- Ac2(CN2)NCl in Cmmm, No. 65: r²SCAN theoretical band gap 1.98 eV
- Ta2CoAl3 in P6_3/mmc, No. 194: r²SCAN volume 14.6 Å³/atom
- Co(SO4)2 in C2/m, No. 12: r2SCAN+U+rVV10 hole mass (at 13° from c) 6.2 m_e, hole mass (at 13° from the normal to the bc plane) 21 m_e, hole mass (along b) 28 m_e
- KGdTa2O7 in P4/mmm, No. 123: r²SCAN mean Bader charge (K) 0.90 e, mean Bader charge (Gd) 2.23 e, mean Bader charge (Ta) 2.99 e, mean Bader charge (O) -1.30 e